amorphous Ti₂₀.₆Nb₇.₉La₄.₃O₆₇.₃ by r2SCAN (remark: a learned potential made the glass) => DC dielectric constant 27.9